Computed values

Crystal & Space group & Case & Functional & Remark & Net spin on the atom (in its Voronoi cell) [electrons] \\
\hline
monoclinic HfO2 & P21/c & Zr on Hf's site next to interstitial H, charge 0, spin 1/2, about C1 symmetry, nucleus: Hf with 7 O at 2.05 to 2.25 Å, 3.53 Å from the atom with the most spin & PBEsol on HSE06 geometries & this charge is never the stable one & 0.015 \\